{"formula": "unsupported (001) nanosheet comprising 6 cationic layers of orthorhombic Pca21-HfO₂", "case": "polar axis along c, 1×2 supercell (52 Å²) with 2 OH⁻ adsorbed on the positive surface and 2 H⁺ on the negative surface, 1 Be substituting for Hf and 1 oxygen vacancy, dopants in the outermost cation layer of the negative polar surface", "xc": "r²SCAN on r²SCAN+rVV10 geometries", "remark": "the same calculation in r2SCAN+rVV10 missed its lab check; includes a lasting rearrangement of the host; includes a rearrangement of a face with the dopants in the middle", "segregation energy from the film's middle (negative if favorable) [eV per Be]": -1.268}